According to r²SCAN, Al3Li (space group Pm-3m) (remark: not checked against measurements) has an energy of formation of a Schottky defect per formula unit in the dilute limit of 3.39 eV, an exchange antisite (A$_{B}$ + B$_{A}$) formation energy, defects far apart of 0.55 eV, an Al Frenkel defect formation energy per pair, non-interacting limit of 3.39 eV and a Li Frenkel defect formation energy per pair, non-interacting limit of 2.74 eV. According to r2SCAN+rVV10//rev-vdW-DF2, SiBr$_{3}$CH$_{3}$(a) → SiBr$_{2}$CH$_{3}$(a) + Br(a) on the W(110) facet (remark: not checked against measurements) has a reaction energy with each species adsorbed separately of -2.88 eV. According to DFT-LDA, P21/c Hf$_{0.5}$Zr$_{0.5}$O$_{2}$ with 6.25% of the cations replaced by La, charge-balanced by O vacancies at 1.56% site concentration (Hf$_{15}$Zr$_{15}$La$_{2}$O$_{63}$ SQS supercell, one configuration, matched to the polar phase's (111) plane at +3% biaxial strain, own lowest-energy orientation) (remark: not checked against measurements) has a relative energy (polar Pca2_1 film = 0) of -37.0 meV per formula unit. At the HSE level, V_O near the a-Al$_{2}$O$_{3}$/a-SiO$_{2}$ interface (4-coordinated site (all Al) in amorphous Al$_{2}$O$_{3}$, 5.2 Å away from interface 1) (remark: one site in one model) shows a total spin magnetisation in charge state +1 of 1 Bohr magnetons, a shortest Al-Al distance across the vacancy in charge state +1 of 2.92 angstrom and a highest Hirshfeld atomic spin density, on Al, q = +1 of 0.28 Bohr magnetons. According to r2SCAN+rVV10//rev-vdW-DF2, the reaction Ru(dmbd)(CO)2* → Ru(dmbd)(CO)* + CO* on Al-terminated RuAl(100) (dmbd: 2,3-dimethylbutadiene) (remark: the same calculation in rev-vdW-DF2 missed its lab check) has an activation barrier relative to the adsorbed reactant of 0.38 eV. At the LAK + Landauer transport level, P_Al at the Σ7 (321)[$\bar{1}$11] STGB in CsCl-type NiAl (number of solute atoms per unit GB area = 1.09 nm⁻²) (remark: the same calculation in r2SCAN missed its lab check on pure metals' clean boundaries; may not be converged) shows a solute-induced increase in specific grain boundary resistance of 0.082 fΩ m², an ASR (area-specific resistance) of 0.873 fΩ m², a ⟨R⟩, average electron reflection probability of 47.7 % and a Landauer conductance per unit cross-sectional area of 0.5459 ×10¹⁵ S/m². At the rev-vdW-DF2 level, CH$_{2}$CH(a) → C$_{2}$H$_{2}$(a) + H(a) on the Rh(211) facet shows a C-H bond length in the transition state (breaking bond) of 1.51 angstrom, an imaginary frequency of the transition state (magnitude, rigid slab) of 795 1/cm, a net charge on the adsorbate at the saddle point (Bader partitioning) of -0.40 e and a ZPE correction to E$_{a}$,fwd of -0.19 eV. At the PBE0-D3(BJ) level, the gas-phase reaction SiH3I → SiH2 + HI shows a magnitude of the imaginary vibrational wavenumber at the saddle point of 594 1/cm, a Si-H bond length in the transition state (breaking bond) of 2.433 angstrom, a Si-I bond length in the transition state (breaking bond) of 2.963 angstrom and an I···H distance in the TS geometry (bond making) of 1.634 angstrom. According to RPBE, the (1 1 -2 11)[1-100] symmetric tilt grain boundary in hcp Ru (remark: the same calculation in r2SCAN missed its lab check) has a γ$_{GB}$ of 1.934 J/m2. At the HSE06-D3(BJ)//r2SCAN+rVV10 level, the reaction O-H* + Ru(cymene)(chd) → O-Ru(cymene)(chd·H)* (Ru(cymene)(chd) = (1,3-cyclohexadiene)(p-cymene)ruthenium) at a full inhibitor layer of bis(dimethylamino)dimethylsilane (bound by SiMe2(NMe2)2 + H* → SiC4H12N* + C2H7N; 0.7 per nm²) on methylated amorphous SiO2 (a model of SiOCH), with 2.8 Si-CH3 and 1.4 OH per nm² (1.45 nm² cell) (remark: not checked against measurements; from a constrained structure, not a true saddle; one patch of a glass that a learned potential made; the slab may have a lower form) shows an apparent barrier (transition state vs. separated reactants) of 1.11 eV, an activation energy from the adsorbed state of 2.04 eV and a ΔE$_{TS}$ = E$_{TS}$(with inhibitor) − E$_{TS}$(without inhibitor), best site on each surface of 1.10 eV. At the r2SCAN+rVV10 level, acetylacetone (enol) adsorbed on bare Ge(100), with buckled dimers (p(2×2)) (molecular adsorbate, areal density 0.78 nm⁻²) shows a q$_{ads}$ (Bader, net) of -0.84 e and a vacuum energy level shift on adsorption of -0.22 eV. At the PBE0-D3(BJ)//ωB97X-D3(BJ) level, the gas-phase ligand-exchange reaction NbBr$_{5}$ + SiH$_{2}$Cl$_{2}$ → NbBr$_{4}$Cl + SiH$_{2}$BrCl (remark: not checked against measurements) shows a H(TS) − H(separated reactants) at 298 K on the singlet (S = 0) surface of 62.1 kJ mol⁻¹. At the GGA-PBEsol level, SrPtGe$_{3}$ (space group No. 107) (r2SCAN-relaxed structure) shows a v$_{F}$ (Fermi-surface average) of 7.91 ×10⁵ m/s. According to ωB97M-V//ωB97X-D3(BJ), gaseous NbMe5 (name: pentamethylniobium) has a cation energy change on optimisation from the neutral molecule's geometry of -1.11 eV and an anion relaxation energy (E$_{relaxed}$ − E$_{neutral}$ geometry) of -0.23 eV. According to scalar-relativistic r2SCAN, the isolated neutral Ne–Pb diatomic system (lead projectile, neon target at rest, energies in the laboratory system, classical scattering by the repulsive branch of the lowest state identified) (remark: not checked against measurements) has a nuclear stopping cross-section S$_{n}$(E) at E = 1127 eV of 690 eV Å², a nuclear stopping cross-section S$_{n}$(E) at E = 3380 eV of 1250 eV Å², a nuclear stopping cross-section S$_{n}$(E) at E = 11268 eV of 2120 eV Å² and a nuclear stopping cross-section S$_{n}$(E) at E = 33803 eV of 3130 eV Å². At the ωB97M-V//ωB97X-D3(BJ) level, the gas-phase dissociation Zr(NEt2)2⁺ (rearranged) → Zr(NEt2)⁺ (rearranged) + NEt2 (remark: not checked against measurements) shows a dissociation energy (T = 0 K) of 4.34 eV.